compound, space group, system, theory, magnetic moment of the sodium atom in the minimum-energy configuration [μ_B], ground-state relaxation volume [Å3], d_min(Na-Ru) in the lowest-energy configuration [angstrom], d_min(Na-Si) in the lowest-energy configuration [angstrom]
RuSi, Pm-3m, migration of the Na interstitial, DFT (r2SCAN), 0, 26.9, 2.64, 2.72